Computed values

crystal; case; theory; remark; gallium-71 quadrupolar coupling C_Q [MHz]
low-density a-InGaZnO4 (ρ = 4.75 g/cm³); "Ga atom (bonded to 4 O; 3.52 Å from the defect) at interstitial H (charge -1; as a hydroxyl; nearest metals Zn at 2.6 Å, In at 2.7 Å, Ga at 2.7 Å, Zn at 2.8 Å and Ga at 2.9 Å)"; LAK on r2SCAN geometries; "such values missed their lab check; a learned potential made the glass; metals trap two of the electrons, and in HSE06 such forms are almost never as stable as charge +1; includes a lasting rearrangement of the glass; the sign means little, as η is near 1"; -16.6